formula; space group; case; functional; remark; result
monoclinic ZrO2; P21/c; F on O's site next to N on O's site, in its lowest form at each charge; HSEsol; not checked against measurements; "relaxation volume (charge 0) 2.6 Å³; slope of the formation energy with tensile biaxial strain in the (001) plane (charge 0) -33 meV/%; slope of the formation energy with tensile strain under uniaxial stress along [100] (charge 0) -27 meV/%"
ferroelectric orthorhombic HfO2; -; complex of a carbon substitutional on oxygen and a missing oxygen atom (C_O–V_O), lowest-energy configuration for each charge state; DD-r2SCAN; not checked against measurements; "relaxation volume (charge -2, Fermi level at the valence band top) 6.2 Å³; relaxation volume (charge -2, Fermi level at the conduction band bottom) 2.5 Å³; slope of the formation energy with tensile biaxial strain in the (001) plane (charge -2, Fermi level at the valence band top) -152 meV/%; slope of the formation energy with tensile strain under uniaxial stress along [100] (charge -2, Fermi level at the valence band top) 0 meV/%"
beta-Ga2O3; C2/m; Be on Ga's site, in its lowest form at each charge; DD-r2SCAN; not checked against measurements; "relaxation volume (charge -1, Fermi level at the valence band top) -6.8 Å³; relaxation volume (charge -1, Fermi level at the conduction band bottom) -14.0 Å³; slope of the formation energy with tensile biaxial strain in the (001) plane (charge -1, Fermi level at the valence band top) 100 meV/%; slope of the formation energy with tensile strain under uniaxial stress along [100] (charge -1, Fermi level at the valence band top) 11 meV/%"
sinoite (Si2N2O); -; aluminum substitutional on silicon (Al_Si), lowest-energy configuration for each charge state; HSE; not checked against measurements; relaxation volume (charge 0) 6.5 Å³